DFT results

## Mg-Sc-Ir compound MgSc2Ir (space group P4/mmm, #123), (1 1 0)-oriented surface, film 8.8 angstroms in thickness
r2SCAN+SOC results
surface energy per unit area: 1.16 J m-2